Simulation summary

In the lab, HfO2 (phase not stated) shows a density of 10.2 g/cm³ and a cohesive energy of 7.815 eV per atom (heats of formation). r²SCAN gives hafnium oxide (HfO2) (space group Pmn21) a ρ of 10.45 g/cc and a cohesive energy of the solid of 7.78 eV per atom. r2SCAN+U gives LaGdCuTiO6 (space group P1) a ρ of 6.93 g/cc and a signed distance to the hull of all other phases (positive above) of 33 meV per atom. r²SCAN predicts that ordered Mg0.25Cd0.75Ag (space group Im-3m) has a ρ of 8.85 g/cc, a signed distance to the hull of all other phases (positive above) of 11 meV per atom and a DOS at E_F of 0.23 per eV per atom. r²SCAN predicts that Pb5GaY2 (space group P4/mmm) has a ρ of 9.82 g/cc, a signed distance to the hull of all other phases (positive above) of 64 meV per atom, a cohesive energy of the solid of 3.51 eV per atom and a DOS at E_F of 0.47 per eV per atom. r2SCAN+rVV10 predicts that Ta10Sb5As2Te (space group Pm) has a ρ of 12.34 g/cc, a signed distance to the hull of all other phases (positive above) of 17 meV per atom, a cohesive energy of the solid of 6.21 eV per atom and a DOS at E_F of 0.36 per eV per atom. r²SCAN gives Zr3Sm2O9 (space group P-1) (spin-restricted) a ρ of 6.62 g/cc. r2SCAN+rVV10 predicts that Ge4O3F9 (space group R3) has a ρ of 4.13 g/cc and a cohesive energy of the solid of 4.25 eV per atom. r²SCAN predicts that FeCa3Sb (space group Pm-3m) has a ρ of 3.32 g/cc, a signed distance to the hull of all other phases (positive above) of 700 meV per atom, a cohesive energy of the solid of 2.63 eV per atom and a DOS at E_F of 0.52 per eV per atom.